- α-AlF3(01-12) with one added AlF3 unit, reaction Al* + F* + Sn(acac)2(g) → Al(acac)* + SnF(acac)(g) at the added Al atom (originally bonded to 5 F), 1.92 nm² cell: HSE06-D3(BJ)//r2SCAN+rVV10 (remark: not checked against measurements; a state may be metastable) ΔE_rxn for the ligand-uptake step -0.90 eV
- HfO2(-111) (monoclinic, chlorinated surface, 9.2 Cl/nm²), reaction Hf* + Cl* + HNMe2(g) → Hf(NMe2)* + HCl(g) at a top Hf atom (originally bonded to 4 O and 3 Cl), lateral cell area of 1.31 nm²: HSE06-D3(BJ)//r2SCAN+rVV10 (remark: not checked against measurements; includes the strain of a crowded layer; may include a rearrangement of the surface) ΔE_rxn for the ligand-uptake step 0.59 eV
- bare monoclinic ZrO2(-111), reaction Zr(acac)2* + Hacac(g) → Zr(acac)3* + H* (on O) at a top Zr atom (originally bonded to 6 O), 1.33 nm² cell: HSE06-D3(BJ)//r2SCAN+rVV10 (remark: not checked against measurements; a state may be metastable; crowded by its periodic images; the last uptake includes an O atom's return to its site) ΔE_rxn for the ligand-uptake step -0.34 eV
- GaF3(01-12) with one added GaF3 unit, reaction Ga* + F* + CH4(g) → Ga(CH3)* + HF(g) at the added Ga atom (originally bonded to 6 F), 2.01 nm² cell: r2SCAN+rVV10 (remark: not checked against measurements) ΔE_rxn for the ligand-uptake step 0.56 eV
- (10-14) surface of NiCl2, reaction Ni* + Cl* + HI(g) → NiI* + HCl(g) at a top Ni atom (originally bonded to 5 Cl), lateral cell area of 1.44 nm²: r2SCAN+rVV10 (remark: not checked against measurements) ΔE_rxn for the ligand-uptake step -0.16 eV
- F-covered bixbyite In2O3(111) with 3.4 F atoms per nm², reaction In* + F* + Hhfac(g) → In(hfac)* + HF(g) at a top In atom (originally bonded to 3 O and 3 F), lateral cell area of 1.78 nm²: HSE06-D3(BJ)//r2SCAN+rVV10 (remark: not checked against measurements; a state may be metastable) ΔE_rxn for the ligand-uptake step -0.07 eV
- non-crystalline HfF4, reaction HfCl* + F* + SiCl4(g) → HfCl2* + SiFCl3(g) at a top Hf atom (originally bonded to 6 F), lateral cell area of 1.39 nm²: RPBE//r2SCAN+rVV10 (remark: not checked against measurements; one site of one small amorphous model) ΔE_rxn for the ligand-uptake step -0.05 eV
- NiF2(110), reaction Ni(CH3)* + F* + Al(CH3)3(g) → Ni(CH3)2* + AlF(CH3)2(g) at a top Ni atom (originally bonded to 5 F), 1.20 nm² cell: HSE06-D3(BJ)//r2SCAN+rVV10 (remark: not checked against measurements; includes a rearrangement of the surface) ΔE_rxn for the ligand-uptake step 0.91 eV
- Al2O3(0001) (α phase, bare surface), reaction Al(acnac)2* + Hacnac(g) → Al(acnac)3* + H* (on O) (acnac = 4-iminopent-2-en-2-olate) at a top Al atom (originally bonded to 3 O), lateral cell area of 1.37 nm²: r2SCAN+rVV10 (remark: not checked against measurements; a state may be metastable; crowded by its periodic images) ΔE_rxn for the ligand-uptake step -1.72 eV
- InF3(01-12), reaction In(NMe2)* + F* + Ga(NMe2)3(g) → In(NMe2)2* + GaF(NMe2)2(g) at a top In atom (originally bonded to 6 F), 1.17 nm² cell: RPBE//r2SCAN+rVV10 (remark: not checked against measurements) ΔE_rxn for the ligand-uptake step 0.67 eV
- fluorinated (010)-oriented beta-phase Ga2O3, fluorine areal density 11.6×10¹⁴ cm⁻², reaction Ga(SCH3)2* + F* + CH3SH(g) → Ga(SCH3)3* + HF(g) at a top Ga atom (originally bonded to 3 F and 2 O), lateral cell area of 1.37 nm²: HSE06-D3(BJ)//r2SCAN+rVV10 (remark: not checked against measurements; a state may be metastable; the surface is metastable, as it has a lower form) ΔE_rxn for the ligand-uptake step -0.12 eV
- (100) face of β-ZrF4, reaction Zr(NMe2)* + F* + HNMe2(g) → Zr(NMe2)2* + HF(g) at a top Zr atom (originally bonded to 6 F), lateral cell area of 1.54 nm²: r2SCAN+rVV10 (remark: not checked against measurements; a state may be metastable) ΔE_rxn for the ligand-uptake step 1.09 eV
- F-covered bixbyite Y2O3(111) with 3.1 F atoms per nm², reaction Y(acac)2* + F* + Sn(acac)2(g) → Y(acac)3* + SnF(acac)(g) at a top Y atom (originally bonded to 3 O and 3 F), lateral cell area of 1.94 nm²: ωB97M-V//r2SCAN+rVV10 (remark: not checked against measurements; a state may be metastable) ΔE_rxn for the ligand-uptake step 0.37 eV
- (110) surface of ZnF2, reaction ZnBr* + F* + HBr(g) → ZnBr2* + HF(g) at a top Zn atom (originally bonded to 5 F), lateral cell area of 1.65 nm²: rev-vdW-DF2//r2SCAN+rVV10 (remark: not checked against measurements) ΔE_rxn for the ligand-uptake step -0.30 eV
- fluorinated (-111) facet of m-ZrO2 carrying 18.0 F per square nanometre, reaction Zr* + F* + CH4(g) → Zr(CH3)* + HF(g) at a top Zr atom (originally bonded to already come out onto the surface, 6.4 Å from its site, and has 6 F), surface: rebuilt, cell area: 1.33 nm²: HSE06-D3(BJ)//r2SCAN+rVV10 (remark: not checked against measurements; includes a rearrangement of the surface; the surface has many rebuilt forms, and lower ones may exist; the surface is metastable, as it has a lower form) ΔE_rxn for the ligand-uptake step 2.52 eV
- amorphous SiO2 with 4.1 F per nm², reaction Si* + F* + HCl(g) → SiCl* + HF(g) at a top Si atom (originally bonded to 3 O and 1 F), 1.45 nm² cell: RPBE//r2SCAN+rVV10 (remark: not checked against measurements; one patch of a glass that a learned potential made) ΔE_rxn for the ligand-uptake step 0.52 eV
- (-111) face of β-ZrF4, reaction Zr(CH3)3* + F* + CH4(g) → Zr(CH3)4* + HF(g) at a top Zr atom (originally bonded to 6 F), lateral cell area of 1.80 nm²: ωB97M-V//r2SCAN+rVV10 (remark: not checked against measurements) ΔE_rxn for the ligand-uptake step 3.77 eV
- (0001) surface of LaF3, reaction La* + F* + H(Me2amd)(g) → La(Me2amd)* + HF(g) (Me2amd = N,N'-dimethylacetamidinate) at a top La atom (originally bonded to 9 F), lateral cell area of 1.33 nm²: RPBE//r2SCAN+rVV10 (remark: not checked against measurements) ΔE_rxn for the ligand-uptake step 1.75 eV
- fluorinated anatase TiO2 (101) slab with 10.3 F atoms per square nanometre, reaction Ti(CH3)* + F* + Al(CH3)3(g) → Ti(CH3)2* + AlF(CH3)2(g) at a top Ti atom (originally bonded to 4 O and 2 F), lateral cell area of 1.16 nm²: HSE06-D3(BJ)//r2SCAN+rVV10 (remark: not checked against measurements; a state may be metastable) ΔE_rxn for the ligand-uptake step 0.35 eV
- LiF(100), reaction Li* + F* + SiBr4(g) → LiBr* + SiFBr3(g) at a top Li atom (originally bonded to 5 F), 1.18 nm² cell: HSE06-D3(BJ)//r2SCAN+rVV10 (remark: not checked against measurements) ΔE_rxn for the ligand-uptake step -0.34 eV
- (10-14) surface of CoCl2, reaction Co* + pyridine(g) → Co(py)* (py = pyridine) at a top Co atom (originally bonded to 5 Cl), lateral cell area of 1.49 nm²: RPBE//r2SCAN+rVV10 (remark: not checked against measurements) ΔE_rxn for the ligand-uptake step -0.51 eV
- amorphous AlOF, reaction Al(CH3)2* + F* + Al(CH3)3(g) → Al(CH3)3* + AlF(CH3)2(g) at a top Al atom (originally bonded to 4 F and 2 O), in a rebuilt form of the surface, 1.39 nm² cell: r2SCAN+rVV10 (remark: not checked against measurements; a state may be metastable; one site of one small amorphous model) ΔE_rxn for the ligand-uptake step 1.88 eV
- fluorinated wurtzite ZnO (10-10) surface with an F coverage of 11.9 nm⁻², reaction Zn* + F* + Hacnac(g) → Zn(acnac)* + HF(g) (acnac = 4-iminopent-2-en-2-olate) at a top Zn atom (originally bonded to 4 F and 1 O), lateral cell area of 1.34 nm²: r2SCAN+rVV10 (remark: not checked against measurements; the surface is metastable, as it has a lower form) ΔE_rxn for the ligand-uptake step -0.64 eV
- ScF3(100), fivefold site, reaction Sc(Me2amd)* + F* + H(Me2amd)(g) → Sc(Me2amd)2* + HF(g) (Me2amd = N,N'-dimethylacetamidinate) at a top Sc atom (originally bonded to 5 F), lateral cell area of 1.62 nm²: ωB97M-V//r2SCAN+rVV10 (remark: not checked against measurements; a state may be metastable; crowded by its periodic images) ΔE_rxn for the ligand-uptake step 1.35 eV